Within PBE+D3(BJ), a freestanding sheet of SnGeS2Se2 in Pm (3 layers) (remark: doubtful) is found to have a valence band maximum below the vacuum level of 5.46 eV.

A freestanding sheet of boron monoarsenide was studied in DFT (PBE), where its valence band maximum below the vacuum level equals 4.98 eV.

Within DFT (PBE), a freestanding sheet of Zr2S2TeSe is found to have a valence band maximum below the vacuum level of 5.34 eV.

Within revPBE+D3(BJ), a sheet of Sb2Te3 in R-3m (1 layer) is found to have a valence band maximum below the vacuum level of 4.79 eV.

A (110)-oriented surface of sodium iodide in Fm-3m (11.3 Å film) was studied in DFT (PBE), where its valence band maximum below the vacuum level equals 5.60 eV. Experimentally, NaI (Fm-3m) has an ionisation energy of 7.3 eV (photoemission threshold).

Within DFT (r2SCAN), the (001) surface of CsI3 in Pnma (15.7 Å film) is found to have a valence band maximum below the vacuum level of 6.22 eV.

Within WC, a (010)-oriented surface of Ga2Al2P3As in Cm (5.9 Å film) is found to have a valence band maximum below the vacuum level of 5.51 eV.

A (10-10)-oriented surface of wurtzite boron nitride (11.1 Å film) was studied in PBE+D2, where its valence band maximum below the vacuum level equals 6.42 eV.

The (11-20) surface of Zn4S3Te in P3m1 (3.9 Å film) was studied in DFT (PBEsol), where its valence band maximum below the vacuum level equals 5.94 eV.

The (100) surface of Ga2AlNP2 in Imm2 (7.3 Å film) was studied in DFT (r2SCAN), where its valence band maximum below the vacuum level equals 5.37 eV.

The (001) surface of Li4NF in I41/a (9.8 Å film) was studied in PBEsol+D3, where its valence band maximum below the vacuum level equals 2.08 eV.

A (0001)-oriented surface of hexagonal diamond elemental tin in P63/mmc (3.9 Å film, hydrogen-capped) was studied in DFT-LDA, where its valence band maximum below the vacuum level equals 5.13 eV.

The (110) surface of CsKS in F-43m (13.7 Å film) was studied in HSE06@PBE, where its valence band maximum below the vacuum level equals 3.94 eV.

A sheet of NaAgBi2Cl8 was studied in HSE06@PBE, where its valence band maximum below the vacuum level equals 7.42 eV.

A freestanding sheet of Hf2Zr2P4I3Cl was studied in HSE06@PBE (remark: doubtful: the step to a band edge, which was taken from another method's bands, may not hold here), where its valence band maximum below the vacuum level equals 5.83 eV.

Within PW91, a (010)-oriented surface of In2GaSb3 in Imm2 (20.7 Å film) is found to have a valence band maximum below the vacuum level of 4.33 eV.

Within SCAN, a (11-20)-oriented surface of ordered InAs0.5Sb0.5 in P3m1 (8.9 Å film) is found to have a valence band maximum below the vacuum level of 5.04 eV.

Within HSE06@PBE, a (010)-oriented surface of MgBe3O4 in Cm (7.1 Å film) is found to have a valence band maximum below the vacuum level of 7.20 eV.

A (010)-oriented surface of Ge3SSeTe in Cm (6.0 Å film) was studied in DFT (r2SCAN), where its valence band maximum below the vacuum level equals 5.17 eV.

The (100) surface of Ga3Al2P4As in Imm2 (5.9 Å film) was studied in DFT (PBE), where its valence band maximum below the vacuum level equals 5.47 eV.

Within PBEsol+D3(BJ), a freestanding sheet of Bi6Te5SSe3 (remark: doubtful) is found to have a valence band maximum below the vacuum level of 5.94 eV.

Within hybrid DFT (HSE06), a (110)-oriented surface of aluminium arsenide (10.1 Å film) is found to have a valence band maximum below the vacuum level of 5.80 eV. Experimentally, AlAs (F-43m) has an ionisation energy of 6 eV.

Within DFT (PBEsol), a (0001)-oriented surface of hexagonal diamond elemental silicon (12.7 Å film, hydrogen-capped) is found to have a valence band maximum below the vacuum level of 4.53 eV.

A freestanding sheet of ordered W0.5Mo0.5Se2 in Cm (2 layers) was studied in optB88-vdW (remark: doubtful), where its valence band maximum below the vacuum level equals 5.27 eV.

Within vdW-DF-C09, a (110) film of GaP (about 8 Å thick) is found to have a valence band maximum below the vacuum level of 5.33 eV.

Within PBE0@PBE, a freestanding sheet of Bi2Sb2SeTeS4 (remark: doubtful) is found to have a valence band maximum below the vacuum level of 6.10 eV.

A sheet of SnGeS4 in P2/m (1 layer) was studied in PBE0@PBE, where its valence band maximum below the vacuum level equals 7.44 eV.

Within DFT (PBEsol), a freestanding sheet of tungsten disulphide is found to have a valence band maximum below the vacuum level of 5.73 eV.

A film, in (010) orientation, of ordered Sn0.5Si0.5O2 (about 10 Å thick ({110} on the underlying tetragonal axes)) was studied in r2SCAN+D3(BJ)-ATM, where its valence band maximum below the vacuum level equals 7.31 eV.

Within PBE0@PBE, a freestanding sheet of diindium pentatelluride in Cmc21 (1 layer) is found to have a valence band maximum below the vacuum level of 5.74 eV.

Within DFT (PBEsol), a (110)-oriented surface of Li4BaP2 in I41/amd (6.6 Å film) is found to have a valence band maximum below the vacuum level of 3.26 eV.

Within HSE06@PBE, a (010)-oriented surface of Na3AlGeSe in Ima2 (6.9 Å film) is found to have a valence band maximum below the vacuum level of 2.92 eV.